Calculated properties

HISS run on RbBr (space group R3m) finished: calculated smallest direct gap = 5.747 eV, hole mass (harmonic mean over directions) = 1.652 m_e; vs observed: RbBr (rocksalt, Fm-3m): band gap 7.4 eV